## reaction of the HF2⁻ anion with GeH2(SiH3)–SiH3 (model compound for SiGe) that cleaves the Ge–Si linkage in water, no-adduct direct mechanism, +1 explicit H2O, 1 M etchant
ωB97M-V/C-PCM//B3LYP-D4 results
remark: this method missed its lab check; with so few waters the barrier may be far off; ωB97M-V's barriers for Ge and SiGe are far above those from measured etch rates
effective activation Gibbs energy at 25 °C (maximum rise above the lowest preceding minimum, reactants included): 159.7 kJ/mol
log10 of the per-bond transition state theory rate in s⁻¹ at 25 °C in 1 M etchant: -15.2